CaMgAu in Pnma / r2SCAN / root-mean-square Fermi velocity 6.18 10⁵ m/s / plasma frequency along a 4.55 eV / plasma frequency along b 4.77 eV / plasma frequency along c 4.12 eV